Computed values

Al2CO (I-42d), (110) surface, 9.4 Å film by GAM -> calculated lowest direct bandgap 1.966 eV